Computed values

formula  space group  case  functional  remark  result
Ge–F bond cleavage in Ge(OH)3-F by H2O in aqueous solution  -  3 further explicit waters, in pure water, associative path  r2SCAN-D4/SMD//B3LYP-D4  this method missed its lab check; in ωB97M-V/SMD it lies below a neighboring minimum, so is no barrier from that side  TS2 free energy referenced to the free reactants (H-transfer step, T = 25 °C) -5.2 kJ/mol
orthorhombic hafnium oxide  Pca21  O vacancy, charge +1, spin 1/2, on the O site with 3 Hf at a mean 2.10 Å, about C1 symmetry, nucleus: O with 4 Hf at 2.09 to 2.34 Å, 4.49 Å from the atom with the most spin  r2SCAN on HSE06 geometries  the electron may be partly the host's own  net unpaired spin inside the atomic Voronoi polyhedron 0.064 electrons
hydroxyl-covered α-Al2O3(0001) surface bearing 15.3 bridging OH groups nm⁻²  -  reaction O-AlMe2* + H2O2 → O-AlMe(OMe)* + H2O (oxidant's insertion; following O-H* + AlMe3 → O-AlMe2* + CH4; the grafted Al is bonded to one O and one OH of the surface), 1.37 nm² cell  r2SCAN+rVV10  not checked against measurements  adsorption energy before reaction, E(adsorbed) − E(separated) -0.85 eV; reaction energy ΔE, separated reactants → separated products -4.04 eV; overall reaction energy at the best site found, separated reactants to separated products -4.19 eV; pre-desorption reaction energy, from separated reactants to adsorbed products -4.79 eV; E_des of the gaseous product 0.76 eV
wurtzite AlN with In on 12.5% of the cation sites and Gd on 12.5% of the cation sites  -  stress-free, one quasi-random Al36In6Gd6N48 cell  PBEsol  not checked against measurements  a 3.251 angstrom; c-axis lattice parameter 5.170 angstrom
β-Si3N4(0001) with a mixed termination of 6.0 NH2 nm⁻² and 6.0 NH nm⁻²  -  etch step (*N)HfF3 + HF(g) → *NH + HfF4(g) (HF breaking the last Hf-N back bond; once the site has reacted with 2 HF; Hf in place of the reacting Si atom; the site also has a dative bond to *NH2), 1.50 nm² cell  rev-vdW-DF2//r2SCAN+rVV10  not checked against measurements  overall reaction energy (isolated reactants to isolated products) 0.33 eV
Si–O hydrolysis (cluster: Si(OH)3-OSi(OH)3, model for: SiO2, reagent and solvent: water)  -  no further explicit waters, etchant at 1 mol/L, associative path  LC-ωPBE-D3(BJ)/SMD//B3LYP-D4  this method missed its lab check; the change with temperature is unreliable  log10 of the Eyring rate constant per bond (s⁻¹) in pure water at 80 °C -8.5; log10 of the Eyring rate constant per bond (s⁻¹) in pure water at 160 °C -5.6
cubic scandium trialuminide  Pm-3m  randomly located hydrogen interstitial defects (H_i), 12.0 per 100 lattice sites, begun on the site that a DFT search chose  LDA on PBEsol geometries  the interstitials may not be on their most stable site  electronic density of states at the Fermi energy, N(E_F) 0.32 states/(eV atom)
cubic diamond (carbon)  -  substitutional I impurity, charge +1, no free-carrier scattering, 1e20 defects/cm³  PBEsol (partly with r2SCAN force constants) + T-matrix and Boltzmann transport  the same calculation in r2SCAN missed its lab check on dopants that give free carriers; from a small supercell, whose images affect the defect strongly; the force constants are rough  average rate of phonon scattering by defects at 4 THz 25 ns⁻¹; average rate of phonon scattering by defects at 6 THz 890 ns⁻¹; average rate of phonon scattering by defects at 8 THz 120 ns⁻¹; average rate of phonon scattering by defects at 12 THz 110 ns⁻¹; average rate of phonon scattering by defects at 16 THz 150 ns⁻¹; average rate of phonon scattering by defects at 24 THz 170 ns⁻¹